Crystal & Symmetry & System & Theory & Result & observed \\
\hline
CdZn3O4 & No. 156 & - & PET-OMAD-S (machine-learned potential) & incompressibility 129 GPa & - \\
AuAgSn3 & No. 5 & +2.4% shear strain between [001] and [010] & DFT-PBEsol & ⟨dNN⟩ 2.763 angstrom; distance from silver to the closest atom in its first coordination shell 2.773 angstrom; maximum first-shell Ag–neighbour separation r_max 3.132 angstrom & - \\
SrFe4Sb12 & Im-3 & - & DFT-PBE & theoretical bandgap energy 0.00 eV & band gap 0 eV (filled skutterudite, a metal, no gap) \\
WMo4S10 & No. 8 & - & PET-OMat-S+D3(BJ) (machine-learned potential) & ΔHf -1.00 eV per atom & - \\
LaYAl2O6 & R32 & -0.8% biaxial strain in the (0001) plane & HSE06@PBE & theoretical bandgap energy 6.60 eV & - \\
CdHgS2 & No. 156 & +1% uniaxial strain along [0001] & HSE06@PBE & theoretical bandgap energy 1.12 eV & - \\
BaAl2ZrO6 & No. 155 & at 4 GPa & revPBE & mean atomic volume 11.1 Å^3/atom & - \\
MnTa2O7 & Cm & - & PBE+U & ΔHf -2.82 eV per atom & - \\
In2SiGeO7 & No. 8 & on the lattice of Y2SiGeO7 & HSEsol & theoretical direct band gap 3.393 eV & - \\
tetragonal PbTiO3 & P4mm & - & GW (G₀W₀@PBEsol) & theoretical direct band gap 4.618 eV & - \\
LiSbS2 & No. 47 & at 4 GPa & DFT-PBEsol & unit-cell edge length a 3.350 angstrom; b-axis lattice constant 3.508 angstrom; cell parameter along the c axis 6.904 angstrom; crystal density 3.947 g/cc; ⟨dNN⟩ 2.380 angstrom; minimum nearest-neighbour distance for Li 2.327 angstrom & - \\
MoSe2 & - & nanosheet, +0.75% biaxial strain in its plane & DFT (LDA) & E_vac − E_VBM 5.66 eV & - \\